Simulation summary

According to WC, Li3Ag [Fm-3m] (remark: doubtful: it includes the strain energy of another functional's geometry) has a ΔH_mix from the Im-3m end members Li and Ag of -144.5 meV per atom.